Within HSE06 ΔSCF on r²SCAN+rVV10 geometries, a surface F atom (bonded to Hf; 0.5 Å below the adsorbate-free surface's top heavy atom) beside intact adsorbed MeSH on fluorinated monoclinic HfO2(-111), with 18.3 F per nm² (coverage 0.76 per nm²) (remark: its lab check passed, but had no case like this; the surface is metastable, as it has a lower form; a bond of the surface opens) is found to have a F 1s core ionization energy (relative to the vacuum level of the surface with no adsorbate, calibrated using one experimental peak) of 691.16 eV.